According to HSE06 hybrid DFT, a defect pair of a silicon substitutional on hafnium and a carbon substitutional on oxygen in HfZrO₄ (hafnium zirconate) (Pc, no. 7) (polar orthorhombic phase, Hf and Zr in alternate (001) planes, charge -1, spin 1/2, on the O site with 2 Hf and 2 Zr at a mean 2.19 Å, about C1 symmetry, nucleus: Zr with 6 O at 2.04 to 2.28 Å and 1 C at 2.33 Å, 2.33 Å from the atom with the most spin) (remark: this charge is never the stable one; the isotropic part is numerically unsure by about 3 MHz; the isotropic part lacks core polarization) has a ⁹¹Zr principal hyperfine coupling constant of smallest magnitude of -20.2 MHz, a ⁹¹Zr principal hyperfine coupling constant of intermediate magnitude of -24.1 MHz and an A(⁹¹Zr) principal value (largest in magnitude) of -42.7 MHz.
At the r2SCAN+rVV10 + harmonic transition-state theory on rescaled r2SCAN geometries and vibrations level, migration of the oxygen interstitial in Nb₄N₃ (I4/mmm, no. 139) (direction of highest diffusivity, parallel to the (001) plane, at equilibrium O replaces one N and pushes it off its site) (remark: not checked against measurements; the lowest interstitial has a host atom off its site, which may take a high barrier to reach; in the undisturbed crystal it would dissolve less, bind to vacancies more strongly and perhaps move faster; one saddle of the network is mostly a move of host atoms, with an assumed prefactor; a lower path may have been missed; reaching this path from the most stable site may cost more) shows a log10 of the diffusion coefficient in m²/s at 100 °C of -52.5, a log10 of the diffusion coefficient in m²/s at 400 °C of -32.0, a log10 of the diffusion coefficient in m²/s at 800 °C of -22.5, a diffusion activation energy Q (from the slope of the Arrhenius plot at 400 °C) of 3.41 eV and a common logarithm of the diffusion frequency factor D₀ in m²/s at 400 °C of -6.5.
According to optB88-vdW//rev-vdW-DF2, the RuH₂(PF₃)₄* → RuH(PF₃)₄* + H* elementary reaction on Al-terminated RuAl ((100) facet) with an H precoverage of 13.6 per nm² (periodic surface cell of 1.61 square nanometres) (remark: the same calculation in rev-vdW-DF2 missed its lab check on clean surfaces' barriers; any barrier to entering the layer is left out; only an estimate, as no saddle converged) has a transition-state level on the energy profile, with the gas-phase reactant as zero of -1.78 eV.
According to r2SCAN+rVV10, a C atom (in C2H6N; bonded to 3 H and N; C-N 1.44 Å; one of 3 alike) of the adsorbed product of the step Hf(NMe2)3* → Hf(NMe2)2* + NMe2* (earlier: Hf(NMe2)4 dissociates at its bond to NMe2) on clean (1̄11) face of ZrO₂ in the monoclinic phase (surface coverage 0.75 nm⁻²) (remark: the product may have lower forms) has a smallest bond length d(C–H) of 1.09 Å, a longest C–H bond of 1.10 Å and a height relative to the topmost heavy atom of the surface before adsorption of 2.1 Å.
According to r2SCAN with half a core hole, an O atom (neighbours Ga at 1.84 Å (which has 4 O), Ga at 1.85 Å (5 O), In at 2.24 Å (5 O)) in amorphous In-Ga oxide (In:Ga = 1:5) (defect-free, quenched sample 3, 1 eV broadening, energy scale calibrated to ZnO's measured peak) (remark: not checked against measurements; a learned potential made the glass) has an O K-edge XAS peak cross-section (1st of 4 peaks) of 1.24 Mb, an O K-edge absorption cross section at the 2nd of 4 peaks of 1.00 Mb, a σ_peak (O K-edge XAS, peak 3 of 4) of 0.76 Mb and a peak absorption cross section σ_peak at the oxygen K edge (4th peak out of 4) of 0.51 Mb.
At the r2SCAN ΔSCF level, an In atom (neighbours O at 2.07, 2.12, 2.15 and 2.16 Å; H at 1.89 Å; nearest metal In at 3.30 Å; 1.9 Å from the defect) at an O vacancy holding one H (charge -1; as H on metal; the missing O was bonded to 3 In and 1 Ga; nearest metals In at 1.8 Å, Ga at 1.9 Å, In at 2.4 Å, In at 2.8 Å and In at 3.4 Å) in amorphous In-Ga-Zn-O (In:Ga:Zn = 10:1:1) (remark: not checked against measurements; a learned potential made the glass; it may ionize in a larger cell; metals trap two of the electrons, and in HSE06 such forms are almost never as stable as charge +1; without the cell's charged background, about 0.2 eV higher per unit of positive charge) shows an In 3d core-level binding energy shift relative to the In average in the defect-free film of -0.20 eV.
At the DD-PBE0 on HSE06 geometries level, a defect pair of a missing boron atom and nitrogen on the boron site in h-boron nitride (P6₃/mmc, no. 194) (at the measured lattice, charge -2, spin 1/2, about C1 symmetry, nucleus: N with 3 B at 1.43 to 1.46 Å, 2.85 Å from the atom with the most spin) shows an isotropic hyperfine parameter A_iso of ¹⁴N of 0.74 MHz, a nitrogen-14 anisotropic hyperfine parameter (A∥ − a)/2 of 1.68 MHz, a CQ(¹⁴N) of 0.23 MHz and a Voronoi spin population of the atom of 0.030 electrons.
At the ωB97X-D3(BJ) level, the reactant complex of the gas-phase abstraction Al(CH3)3 + O → Al(CH2)(CH3)2 + OH (triplet) shows a C-H bond length (bond that breaks during the reaction) of 1.09 Å, a Mayer bond index of the C-H bond that the reaction cleaves of 0.95, an O–H distance (bond formed in the reaction) of 3.10 Å and a Mayer bond order of the O–H bond formed in the reaction of 0.00.
According to HSE06 ΔSCF on r2SCAN geometries, Sb on Ge's site next to a vacancy of Ge in diamond-cubic Ge (Fd-3m) (at the measured lattice, charge -3, atom: Ge with 4 Ge at 2.49 to 3.20 Å, 2.0 Å from the defect) (remark: such values missed their lab check; one k-point can split like atoms by about 0.3 eV) has a Ge 2p core-electron binding energy shift (ΔCEBE) relative to the pristine lattice of -1.22 eV.
At the transition-state theory on HSE06-D3(BJ)//r2SCAN+rVV10 with a ωB97M-V cluster correction level, the etch step (*O)SiF3 + H2O(g) → *OH + SiF3(OH)(g) (H2O breaking the last Si-O back bond; once the site has reacted with 2 HF) on α-quartz SiO2(10-10) with 7.6 vicinal silanols per nm² (1.31 nm² cell) (remark: r2SCAN+rVV10 missed its lab check on barriers) shows a log10 of the rate of passage through the TS in s⁻¹ per free site from the gas-phase reactant at 1 Torr and 25 °C of -9.8, a log10 of the rate of passage through the TS in s⁻¹ per free site from the gas-phase reactant at 1 Torr and 250 °C of -5.1, a log10 of the rate of passage through the TS in s⁻¹ per free site from the gas-phase reactant at 1 Torr and 600 °C of -2.5, a decadic logarithm of the barrier-crossing rate constant in s⁻¹ from the adsorbed state at 25 °C of -9.2, a decadic logarithm of the barrier-crossing rate constant in s⁻¹ from the adsorbed state at 250 °C of -0.2 and a decadic logarithm of the barrier-crossing rate constant in s⁻¹ from the adsorbed state at 600 °C of 4.5.
According to PBEsol ΔSCF on r2SCAN+rVV10 geometries, an O atom (bonded to H and C) of intact adsorbed acetic acid on bare diamond(100), with symmetric dimers (2×1) (coverage 0.99 per nm²) (remark: not checked against measurements; a lower magnetic state wasn't used; at best metastable, as a reacted form is lower) has an O 1s core-level shift (CLS) from the O with H and C as bonded neighbors in an isolated AcOH molecule of -2.44 eV.
According to BEEF-vdW on rescaled rev-vdW-DF2 geometries, Nb in place of one W atom 3.1 Å below the Si-terminated tetragonal WSi2(112) surface (remark: the same calculation in rev-vdW-DF2 missed its lab check on pure metals) has a substitution energy of Nb for W relative to bulk Nb and bulk W of -0.34 eV and a segregation energy relative to the equivalent site 5.1 Å below the surface (negative if this site is favored) of -0.03 eV.
At the r2SCAN meta-GGA level, copper-doped CdTe (F-43m) with a dopant concentration of 4.5×10²⁰ atoms/cm³ (3.12% of the cadmium replaced) (periodic dopants (q = 0), undoped r2SCAN+rVV10 cell) (remark: the same calculation in HSE06 missed its lab check) shows a spin-orbit correction to the optical mass of the rigid-band host at equal hole concentration of 8 %.
At the DLPNO-CCSD(T)/CBS//B3LYP-D4 plus ωB97M-V/SMD solvation level, the aqueous reaction S(O)2(OH)(OOH) + Si(GeH3)4 → H2SO4 + Si(GeH3)3(OGeH3) (undissociated molecules at 1 mol/L in pure water, no explicit solvent) (remark: checked against only a few measurements) shows a ΔrG(25 °C) of -425.0 kJ/mol.
According to RPBE on r2SCAN geometries, Na on Ru's site in amorphous Ru70Ta30 (mean over sites) (remark: not checked against measurements; a learned potential made the glass; only 1 site gave a value; sites were chosen for an easy hop of the host's atom) has a solute–vacancy binding energy for an adjacent Ru vacancy (positive = attraction) of 0.45 eV and a migration barrier into a neighboring Ru vacancy of 0.25 eV.
At the r2SCAN meta-GGA level, a V_O–NH complex near the a-SiO₂/a-InGaZnO₄ interface (model 2) (distance from interface 2 into the amorphous SiO₂: 5.7 Å) (remark: one site in one model; a lower state of another sort isn't counted; not checked against measurements) shows an E_bind(NH) (relative to the isolated radical, Fermi energy at the VBM of amorphous InGaZnO₄, positive if exothermic) of 3.65 eV, a binding energy relative to an isolated NH radical (positive if bound) with the Fermi level at midgap of amorphous InGaZnO₄ of 5.16 eV and a BE w.r.t. free NH radical (EF at amorphous InGaZnO₄ CB minimum, positive = bound) of 6.67 eV.
According to r2SCAN+rVV10, a C atom (bonded to O and Mo, and to O of the surface) of intact adsorbed Mo(CO)6 on hydroxylated wz-ZnO(0001) (5.6 μ-OH nm⁻²) (surface coverage 0.92 nm⁻²) (remark: the slab has an unscreened polarization field; a bond of the surface opens) has a bond length d(C-O) of 1.30 Å, a bond length d(C-Mo) of 2.24 Å, a r(C_ads–O_surf) of 1.28 Å and a height relative to the topmost heavy atom of the surface before adsorption of 1.0 Å.
According to r2SCAN+rVV10, the band of the Si-Ge stretch of GeH3 bonded to Si (mixed with the motion of the slab's own bonds; 2 modes per cell) at the reacting site after the step Ge2H6(g) → GeH3* + GeH3* (at an adatom and the nearest rest atom (bare Si and bare Si)) on clean Si(111)-2×2 with adatoms (1.5 nm² cell) (remark: not checked against measurements; the product may have lower forms; less sure, as it couples to atoms that were held) has an out-of-plane IR intensity per cell of 4.4 km/mol.
At the ωB97M-V//ωB97X-D3(BJ) level, the gas-phase conversion of Ru(dmbd)(CO)₂ into RuH(dmbd)(PH₂)(CO)₂ through oxidative addition of PH₃ (dmbd: 2,3-dimethylbutadiene) (remark: this method missed its lab check on activation energies; a lower saddle may exist) shows an enthalpy change at 298 K from the separated reactants to the singlet activated complex of step 2 of 2 of -45.8 kJ/mol.
According to r2SCAN meta-GGA, an extra Mo atom in amorphous Hf2Si2O5N2 (charge +4, mean over cells' lowest sites) (remark: this method missed its lab check; a learned potential made the glass) has a nearest-neighbour distance from Mo of 1.90 Å.
According to r2SCAN ΔSCF, Ca on Hf's site next to S on O's site in monoclinic HfO2 (P21/c) (charge 0, on the O site with 3 Hf at 2.04 to 2.14 Å, atom: S with 1 O at 1.70 Å, 3 Hf at 2.51 to 2.69 Å and 1 Ca at 2.67 Å, part of the defect) (remark: such values missed their lab check, which had only other elements) has a S 2p XPS chemical shift vs. S on the O site (q = 0) of 2.55 eV, a S 2p initial-state CLS vs. S_O (q = 0) of 2.48 eV and a final-state contribution to the S 2p core-level shift relative to S on the O site in charge state 0 of 0.07 eV.
According to TASK on r2SCAN+rVV10 geometries, a wurtzite-type Al₀.₆₇Sc₀.₃₃N(0001) capacitor with Ti-terminated TiN(111) electrodes at zero bias (8 cation planes thick, ordered alloy with zigzag chains of the rarer cation, rock-salt TiN strained to fit the film, single domain, with Si in place of all the outermost cations at its top interface, at the bottom electrode) (remark: the same calculation in r2SCAN+rVV10 missed its lab check; the electrode is strained by up to 5.6%; an interface reacted; carriers spilled into the film in r2SCAN+rVV10, so barriers and fields reflect a pinned band edge, not the interface; includes any change in the interface's bonding) has a Φn(P away from electrode) − Φn(P toward electrode) of -1.32 eV.
At the G0W0@ωB97X-D3(BJ)//ωB97X-D3(BJ) level, gaseous IrMe(CO)2 (name: dicarbonyl(methyl)iridium) (remark: not checked against measurements) shows a binding energy of the occupied level numbered 13 from the HOMO, degenerate sets counted once of 34.9 eV.
At the r2SCAN meta-GGA level, interstitial N near the interface of SiO2 on Si3N4 (1.7 Å into the amorphous SiO2 from interface 1, bonded to 3 Si at charge +1, bonded to 2 Si at charge -3) (remark: one site in one model; shallow levels aren't counted; includes a wider rearrangement of the stack; the defect moves or rebonds away from this site; its depth differs with its charge) shows a thermodynamically stable charge state with EF at the valence band maximum of amorphous Si₃N₄ of 0.00 e and a stable charge state at the CBM of amorphous Si₃N₄ of -3 e.
At the r2SCAN+rVV10 level, the reaction Si-C + HCl → Si-Cl + H-C of one molecule with one Si-C bond in amorphous silicon oxycarbide with 9% C and no H (modelled as Si42C10O64) (at one 1.88 Å bond picked for a low product, with the attacked Si bonded to 3 O and 1 C, and the leaving C to 4 Si at angles of 108°, 110° and 128° to the bond, in the product) (remark: the glass is a bond-switching model) shows a Bader charge on Si at the site of attack of 3.20 e, a Bader charge on the leaving C atom of -2.16 e, a q_Bader(Cl of the molecule) of -0.75 e and a transferred-H Bader charge of 0.11 e.
According to r2SCAN ΔSCF on r2SCAN+rVV10 geometries, a Si atom (in F3Si; bonded to 3 F, and to N of the surface) of reacted SiF4 (split into F3Si (on N and Si) and F (on Si)) on bare β-Si3N4(0001) (coverage 0.67 per nm²) (remark: not checked against measurements; the surface is metastable, as it has a lower form; other products may be lower) has an EB(Si 2p3/2) − EB(Si 2p3/2 of Si bonded to 4 F in gas-phase SiF₄) of -1.50 eV, a Si 2p3/2 BE shift, initial-state part (reference: Si bonded to 4 F in gas-phase SiF₄) of 0.61 eV and an electronic relaxation part of the silicon 2p3/2 XPS shift, referenced to Si attached to 4 F in SiF₄ vapour of -2.11 eV.
At the HSE06 hybrid DFT level, a defect pair of interstitial lithium and a lithium substitutional on gallium in wurtzite gallium mononitride (P6₃mc, no. 186) (charge +1, spin 1, about Cs symmetry, nucleus: Ga with 4 N at 1.93 to 1.94 Å, 1.94 Å from the atom with the most spin) shows a ⁶⁹Ga nuclear quadrupole coupling eQV_zz/h of 14.1 MHz, a η of 0.04, a Voronoi spin population of the atom of -0.007 electrons, a s contribution to the site's PAW-sphere spin magnetisation of -0.005 electrons, a local p-channel spin population (PAW-sphere projection) of -0.012 electrons and a d-orbital spin population in the atom's PAW sphere of 0.008 electrons.
According to LDA on PBEsol geometries, site-exchange disorder in Ni₃Al (trinickel aluminide) (Pm3̄m, no. 221) (S = 0.00, where S = 1 is full order and S = 0 a random alloy, magnetic moments started ferromagnetic) (remark: any ferromagnetism of this host is weak, and may not be real) has an average local moment magnitude of 0.01 μ_B and a largest absolute magnetic moment on any atom of 0.23 μ_B.
According to RPBE on r2SCAN+rVV10 geometries, a zero-bias junction of FE ZrO₂(001) (Pca2_1) with Ti-terminated TiN(111) on both sides (8 cation planes thick, rock-salt TiN strained to fit the film, abrupt single-domain model, polarization counted from cubic fluorite, with 1/2 H added for each outermost cation at its top interface, polarized toward the top interface) (remark: not checked against measurements; a band edge is near the Fermi level in r2SCAN+rVV10, so carriers may spill into the film in the reference capacitor; electrons in the film probably pin an interface's barrier in the reference capacitor) has a change in electron barrier height at the top interface relative to the stoichiometric interface of 0.33 eV.
At the GGA-PBEsol level, the band of the antisymmetric deformation of CH3 bonded to N (4 modes per cell) at the reacting site after the step SiMe3* → SiMe2* + Me* (earlier: SiMe3(NMe2) dissociates at its bond to NMe2) on pristine Al(111) (slab model with a cell area of 1.1 nm²) (remark: such values missed their lab check in r2SCAN+rVV10; the product may have lower forms) shows an intensity-weighted average harmonic wavenumber of 1409 cm^-1.
At the optB88-vdW//rev-vdW-DF2 level, the reaction AlI3* → AlI2* + I* on Al-terminated γ-TiAl(110) precovered with 4.4 N(CH3)2 per nm² (periodic surface cell of 1.37 square nanometres) (remark: the same calculation in rev-vdW-DF2 missed its lab check on clean surfaces' barriers; the saddle has no imaginary mode on a rigid slab; the layer rearranges into a higher form than its reference, and a lower one may exist; any barrier to entering the layer is left out) shows a transition-state level on the energy profile, with the gas-phase reactant as zero of 0.16 eV.
At the LAK on r2SCAN geometries level, an O atom (bonded to 3 In and 1 Ga; 3.54 Å from the defect) at interstitial H (charge -1; as a hydroxyl; nearest metals Ga at 2.4 Å, In at 2.5 Å, In at 2.6 Å, In at 2.6 Å and In at 2.9 Å) in amorphous In-Ga oxide (In:Ga = 2:1) (remark: such values missed their lab check; a learned potential made the glass; it may ionize in a larger cell; metals trap two of the electrons, and in HSE06 such forms are almost never as stable as charge +1) shows a ¹⁷O C_Q of 2.93 MHz.